DFT results

Task: estimate the r²SCAN result for SnCSi4 in No. 13 (remark: doubtful: it includes the strain energy of another functional's geometry).
Answer: energy of mixing from SnSi2 and CSi2 in the I41/amd structure 122.2 meV/atom